Simulation summary

wurtzite GaN (P63mc), Sc on Ga's site next to interstitial F, net spin 0 μB at charge +1 and 1 μB at charge 0 | DD-r2SCAN (remark: the same atoms are lower as another defect; one charge is never the lowest (negative U); one vibration describes it poorly; such barriers missed their lab check, and real ones can be far lower) | classical e⁻ capture barrier (CCD curve crossing, q_initial = +1) 0.07 eV | classical h⁺ capture barrier (CCD curve crossing, q_initial = 0) 0.43 eV
amorphous In-Ga-Zn oxide (In:Ga:Zn = 1:1:2), O atom (neighbours Ga at 1.93 Å (which has 3 O), Zn at 1.96 Å (4 O), In at 2.13 Å (5 O), Zn at 2.25 Å (5 O); 3.06 Å from the defect) at an O vacancy (charge 0; the missing O was bonded to 2 Ga and 1 Zn; nearest metals Ga at 1.5 Å, Ga at 1.7 Å, Zn at 2.0 Å, Zn at 3.5 Å and Ga at 3.6 Å) | r2SCAN with half a core hole (remark: such values missed their lab check; a learned potential made the glass) | O K-edge XAS onset shift vs. the same atom in the defect-free structure -0.72 eV | O K-edge absorption centroid shift relative to the same atom without the defect -0.04 eV
amorphous In-Ga-Zn oxide (In:Ga:Zn = 3:2:1), O atom (neighbours In at 2.06 Å (which has 6 O), In at 2.06 Å (6 O), In at 2.13 Å (6 O); 3.76 Å from the defect) at interstitial H (charge -1; as H on metal; nearest metals Ga at 1.5 Å, In at 2.3 Å, Ga at 3.4 Å, Ga at 3.7 Å and Zn at 3.8 Å) | r2SCAN ΔSCF (remark: not checked against measurements; a learned potential made the glass; usually not the lowest form at this charge; includes a lasting rearrangement of the glass; without the cell's charged background, about 0.2 eV higher per unit of positive charge) | O 1s binding energy relative to the average for oxygen in the defect-free film -0.87 eV
polar orthorhombic (Pca21) HfO2 with Ba on 6.25% of the cation sites and Nb on 12.5% of the cation sites, stress-free, one quasi-random Hf26Nb4Ba2O64 cell, single domain, axis 1 the long one and 3 along the polarization as counted from fluorite | HSE06 hybrid DFT (remark: not checked against measurements) | d33 -3.1 pm/V | d31 -12.7 pm/V | d32 -3.4 pm/V | d15 -9.0 pm/V | d24 3.5 pm/V | d33,f (clamped film, along c) -6.07 pm/V
periodic bulk crystal of MgF2 (P42/mnm), etch reaction MgF2(s) + 2 H(Me2amd)(g) → Mg(Me2amd)2(g) + 2 HF(g) (Me2amd = N,N'-dimethylacetamidinate) | HSE06-D3(BJ)//r2SCAN+rVV10 (remark: only r2SCAN+rVV10 has a lab check's verdict) | total reaction energy per atom removed 4.31 eV
Au_2 on β-Si3N4(10-10) (4.5 NH2 nm⁻² and 4.5 NH nm⁻²), most stable configuration found, no reaction with the surface | rev-vdW-DF2 (remark: the same calculation in r2SCAN+rVV10 missed its lab check; may include a change of the surface itself) | per-atom dissociation energy of the supported cluster into isolated adatoms 1.29 eV | adatom detachment energy (one atom, final state an isolated adatom) 2.59 eV | formation energy per atom with respect to bulk metal 0.92 eV | average binding energy per atom of the supported cluster, free-atom reference (positive = bound) 2.45 eV
bare (110) face of InP, F atom (bonded to P of the surface) of reacted SF6 (split into F3S (with no bond to the surface), 2 × F (on In) and F (on P)), at a coverage of 0.68/nm² | PBEsol ΔSCF on r2SCAN+rVV10 geometries (remark: its lab check passed, but had no case like this; other products may be lower) | F 1s binding energy (referenced to the vacuum level of the adsorbate-free surface, calibrated to one measured line) 690.71 eV
the gas-phase oxidative addition PtCl2(CO) + GeH4 → PtH(GeH3)Cl2(CO) | PBE0-D3(BJ) on a saddle from the learned potential OrbMol-v2 (remark: not checked against measurements; DFT didn't confirm this saddle) | zero-point-exclusive TS energy relative to the reactants at infinite separation (S = 0 path, elementary step 2 of 2) -94.3 kJ mol⁻¹
tetragonal Ru2Al3 (I4/mmm), vacancy-assisted Na migration, substituting for Al, as a complex with a vacant Al site | r2SCAN meta-GGA (remark: this method missed its lab check; an upper bound) | extrinsic diffusion activation energy (fixed vacancy concentration) 1.05 eV
gas-phase ligand exchange AlH(CH3CH(CH3)O)(CH3) + BH3 → AlH2(CH3CH(CH3)O) + BH2CH3 | collision-limit rate theory on r2SCAN-D4//ωB97X-D3(BJ) (remark: not checked against measurements; no saddle was found, and the real rate may be far lower; the pair may be trapped as a complex) | base-10 logarithm of an upper limit to the limiting high-pressure rate constant k_∞ in cm³ molecule⁻¹ s⁻¹ at 100 °C -9.2 | base-10 logarithm of an upper limit to the limiting high-pressure rate constant k_∞ in cm³ molecule⁻¹ s⁻¹ at 200 °C -9.2 | base-10 logarithm of an upper limit to the limiting high-pressure rate constant k_∞ in cm³ molecule⁻¹ s⁻¹ at 300 °C -9.1 | base-10 logarithm of an upper limit to the limiting high-pressure rate constant k_∞ in cm³ molecule⁻¹ s⁻¹ at 400 °C -9.1
alpha-bismuth telluride, Si substituting for Bi, chemical potentials referenced to the elemental phases | HSE06 hybrid DFT (remark: not checked against measurements) | defect formation energy E^f for a mid-gap Fermi level 1.23 eV | thermodynamically stable charge state at E_F = E_VBM + E_g/2 -1 e | formation energy at the VBM for charge state +1 0.87 eV | formation energy at the VBM for charge state -1 1.66 eV
α-cristobalite SiO2(101) with 4.9 single silanols per nm², reaction O-VOCl2* + H2O → O-VCl2(OH)2* (addition across a double bond; following O-H* + VOCl3 → O-VOCl2* + HCl; the grafted V is bonded to one O of the surface), 1.63 nm² cell | RPBE//r2SCAN+rVV10 (remark: not checked against measurements) | adsorption energy prior to reaction, negative for binding -0.40 eV | reaction energy ΔE, separated reactants → product 0.94 eV | best-site reaction energy, separated reactants to product (best of the sites found) 0.81 eV
ZnO (P63mc) with S on 1.39% of the O sites (5.9×10²⁰ cm⁻³), periodic array of neutral dopants, at the undoped r2SCAN lattice, no spin-orbit coupling | LAK on r2SCAN geometries (remark: the same calculation in HSE06 missed its lab check) | computed doping-induced band gap change between the host-like band edges 0.029 eV
α-alumina (R-3c), C substituting for O, total magnetic moment 0 μB for q = +6 and 1 μB for q = +5, metastable configuration at q = +5 | HISS (remark: it has rearranged away from the named sites; one charge is never the lowest (negative U); the same atoms are lower as another defect; an unsure charge correction; this method missed its lab check) | (6+/5+) CTL above the VBM 3.35 eV | (6+/5+) CTL below the CBM 6.09 eV
amorphous 4:2:3 indium-gallium-zinc oxide, Ga atom (neighbours O at 1.82, 1.86 and 1.93 Å; H at 1.56 Å; nearest metal Zn at 2.84 Å; 1.56 Å from the defect) at an O vacancy holding one H (charge -1; as H on metal; the missing O was bonded to 1 In, 1 Ga and 1 Zn; nearest metals Ga at 1.8 Å, Zn at 2.5 Å, In at 2.6 Å, Zn at 3.0 Å and In at 3.5 Å) | r2SCAN ΔSCF (remark: not checked against measurements; a learned potential made the glass; it may ionize in a larger cell; metals trap two of the electrons, and in HSE06 such forms are almost never as stable as charge +1; without the cell's charged background, about 0.2 eV higher per unit of positive charge) | Ga 2p binding energy relative to the average for gallium in the defect-free film 0.26 eV
P substituting for Al at the coincidence interface of Al3Sc(111) with Si-terminated 3C-SiC(111), one solute atom per 1.16 nm², matched at 4:13 surface cells, rotated by 13.9°, SiC strained by 4.1% and 4.1% | r2SCAN meta-GGA (remark: not checked against measurements; an idealized interface, with no sites tried inside the SiC; the conductor would break within itself first) | E_seg,FS (substitutional site in bulk Al3Sc, solute on the Al3Sc fracture surface, negative if favourable) -1.24 eV
Zr(NMe2)4 adsorbed on bare monoclinic HfO2(001), not dissociated, surface concentration 0.95E14 cm-2 | rev-vdW-DF2//r2SCAN+rVV10 (remark: not checked against measurements; partly dissociated, with a bond stretched by over 18%; the clean slab may have lower forms) | binding energy to the surface (negative if bound) -4.43 eV
amorphous In-Ga-Zn oxide (In:Ga:Zn = 3:1:2), O atom (bonded to 2 In and 1 Ga; 2.79 Å from the defect) at interstitial H (charge -1; as a hydroxyl; nearest metals Ga at 2.3 Å, In at 2.6 Å, In at 2.8 Å, In at 2.8 Å and Ga at 3.0 Å) | r2SCAN meta-GGA (remark: such values missed their lab check; a learned potential made the glass; it may ionize in a larger cell; metals trap two of the electrons, and in HSE06 such forms are almost never as stable as charge +1) | electric quadrupole coupling constant C_Q of the O-17 nucleus 4.30 MHz | EFG asymmetry parameter η 0.04
the reaction Al(CH3CH(CH2)CH3)Cl2* → Al(CH3CH(CH2)CH3)Cl* + Cl* on Al-terminated D023-ZrAl3(110) | rev-vdW-DF2 | breaking Al-Cl bond distance at the TS 3.15 Å | transition-state imaginary-mode wavenumber with immobile slab atoms, sign dropped 67 cm⁻¹ | net Bader charge of the adsorbate at the transition state -1.31 e | ZPE correction to E_a,fwd -0.01 eV
gaseous Hf(NMe2)3(NSi2H6)⁺, doublet, rearranged, cation of: tris(dimethylamido)(disilylamido)hafnium | ωB97X-D3(BJ) | vibrational zero-point energy 8.254 eV
elementary step SiHCl3* → SiCl3* + H* on the Rh-precovered (20.2 per nm²) Si-terminated RhSi(011) surface of MnP type, axes b < a < c, A = 1.58 nm² | harmonic transition-state theory on r2SCAN+rVV10//rev-vdW-DF2 (remark: the same calculation in rev-vdW-DF2 missed its lab check on clean surfaces' barriers; an adsorbed state may be short-lived; it may split as it lands; the path may rise further; only an estimate, as no saddle converged; may be too fast, as any rise to the separated fragments isn't counted; further bonds break past the saddle) | log10 of the forward rate constant in s⁻¹ at 200 °C 10.5 | log10 of the forward rate constant in s⁻¹ at 300 °C 10.9 | log10 of the forward rate constant in s⁻¹ at 400 °C 11.1
beta-gallium oxide (C2/m), complex formed by Ca substituting for Ga and H in an interstitial position, charge +1, spin 1/2, on the Ga site with 6 O at a mean 2.00 Å, about C1 symmetry, nucleus: O with 3 Ga at 1.84 to 1.98 Å, 2.78 Å from the atom with the most spin | HSE06 hybrid DFT | ¹⁷O hyperfine coupling (A_xx + A_yy + A_zz)/3 -14.4 MHz | anisotropic part b of the ¹⁷O hyperfine interaction (A∥ = a_iso + 2b) -12.0 MHz | ¹⁷O C_Q 4.10 MHz | EFG asymmetry parameter η 0.50 | Voronoi spin population of the atom 0.067 electrons | N_s↑ − N_s↓ in the atom's PAW sphere 0.002 electrons
ALD surface step CH3OH* + Cl* → CH3O* + HCl* on Mo(321) with 7.2 nm⁻² of preadsorbed Cl, A = 1.11 nm² | rev-vdW-DF2 (remark: the barrier may be too high, as the path starts above the reactants' lowest state) | breaking O-H bond distance at the TS 1.41 Å | H-Cl separation at the saddle point for the nascent bond 1.43 Å | transition-state imaginary-mode wavenumber with immobile slab atoms, sign dropped 160 cm⁻¹ | net Bader charge of the adsorbate at the transition state -0.58 e | ZPE correction to E_a,fwd -0.10 eV
Gd-doped polar orthorhombic ZrO2 (Pca2₁) with Gd on 12.5% of cation sites and charge-compensating vacancies on 3.12% of O sites, in-plane cell vectors of the polar phase's (001) plane scaled by 0% biaxial strain, own orientation of lowest energy, one special quasi-random Zr28Gd4O62 cell | r2SCAN+rVV10 (remark: not checked against measurements) | minimum pseudocubic lattice parameter 5.110 Å | intermediate pseudocubic lattice parameter 5.168 Å | longest pseudocubic lattice parameter 5.293 Å
transition state of the gas-phase oxidative addition Rh(acac)(cod) + CH4 → RhH(acac)(CH3)(cod), singlet path; acac: acetylacetonate, cod: 1,5-cyclooctadiene | ωB97X-D3(BJ) | breaking C–H bond length 1.58 Å | Mayer bond order for the C-H bond being cleaved 0.34 | length of the forming Rh–C bond 2.13 Å | Mayer bond order of the forming Rh-C bond 0.73 | length of the forming Rh–H bond 1.55 Å | Mayer bond order of the forming Rh-H bond 0.64
thermal ALD of NiSi on Ni/Si-terminated NiSi(111) from Ni(CH2CHCH2)2, then SiH2I2, doses: 10 Pa for 2 s then 100 Pa for 10 s, with 5 s purges | a mean-field microkinetic model on rev-vdW-DF2 (worse than guessing on published processes) (remark: this model missed its lab check; growth from the precursor alone may be false; the model has no sink for the precursor's carbon, so any that stays limits growth; some by-products' volatility is assumed; no growth of NiSi, with solid C favoured; that may be false, as this functional puts deposition too far uphill) | net Ni gain per ALD cycle at a substrate temperature of 200 °C 0.076 atoms/nm² | net Si gain per ALD cycle at a substrate temperature of 200 °C 0.075 atoms/nm²
a-Ga-Zn-O (cation ratio Ga:Zn = 2:1), O atom (bonded to 2 Ga and 1 Zn; 2.51 Å from the defect) at an O vacancy holding one H (charge -1; as H on metal; the missing O was bonded to 3 Ga; nearest metals Ga at 1.6 Å, Ga at 1.7 Å, Ga at 2.2 Å, Zn at 3.3 Å and Ga at 3.5 Å) | r2SCAN meta-GGA (remark: not checked against measurements; a learned potential made the glass; metals trap two of the electrons; without the cell's charged background, about 0.2 eV higher per unit of positive charge; with the core hole its sign may differ) | initial-state O 1s binding energy relative to the average for oxygen in the defect-free film -0.01 eV | initial-state chemical shift of the O 1s XPS binding energy from the same atom's defect-free value -0.12 eV
Pca2₁ Hf0.5Zr0.5O2 with Sr on 3.12% and Ta on 6.25% of the cation sites, zero stress, single Zr15Hf14Ta2SrO64 SQS, single domain, axis 1 ∥ long axis, axis 3 ∥ P (fluorite reference) | HSE06 hybrid DFT (remark: not checked against measurements) | elastic modulus C44 91 GPa | elastic modulus C55 83 GPa | elastic modulus C66 124 GPa
AlN (10-10) face with all top aluminum sites singly occupied by NH2 and all top nitrogen sites singly occupied by hydrogen, C atom (bonded to 3 H and Al; C-Al 1.95 Å) of intact adsorbed AlMe2Cl, at a coverage of 1.08/nm² | r2SCAN ΔSCF on r2SCAN+rVV10 geometries (remark: its lab check passed, but had no case like this) | C 1s binding energy (referenced to the vacuum level of the adsorbate-free surface, calibrated to one measured line) 287.41 eV
tetragonal (P42/nmc) HfO2 with Y on 3.12% of the cation sites and P on 3.12% of the cation sites, stress-free, one quasi-random Hf30YPO64 cell | DFT-LDA (remark: not checked against measurements; the cell is held, and may deform if free) | average high-frequency dielectric constant ε_∞ 5.12
Ge(100)-p(2×2) (clean, buckled dimers), surface Ge atom (bonded to 3 Ge, and to C of the adsorbate; 0.4 Å below the adsorbate-free surface's top heavy atom) beside reacted Pt(MeCp)Me3 (split into C8H13Pt (on Ge) and CH3 (on Ge)), at a coverage of 0.78/nm² | HSE06 ΔSCF on r2SCAN+rVV10 geometries (remark: its lab check passed, but had no case like this; a 3p hole stands in for the 3d one; other products may be lower) | Ge 3d5/2 binding energy (referenced to the vacuum level of the adsorbate-free surface, calibrated to one measured line) 33.56 eV | Ge 3d5/2 relative binding energy (substrate line set to zero) -0.26 eV
otherwise clean GaP(110), reaction CH3* + H* → CH4(g) (recombinative desorption) at two bonded surface atoms (Ga-CH3 and P-H), 1.25 nm² cell | r2SCAN+rVV10 | change in outward electric dipole moment per cell on forming the activated complex from the unreacted surface 0.01 e Å | Δμ_⊥ per cell after the step vs. the surface before it (positive outward, any gas product removed) -0.10 e Å